Q: What does r²SCAN+rVV10//rev-vdW-DF2 give for the reaction CH3C(CH2)C(CH2)(CH3)O* → CH3C(CH)C(CH2)(CH3)O* + H* on Ru(0001) (remark: not checked against measurements)?
A: The reaction energy (each species adsorbed separately) is -0.45 eV.

Task: estimate the RPBE//rev-vdW-DF2 result for the splitting of surface-bound C₆H₆ into surface-bound cyclo[CCHCHCHCHCH] and one H adatom on the (321) face of molybdenum (remark: not checked against measurements).
Answer: reaction energy (each species adsorbed separately) -0.01 eV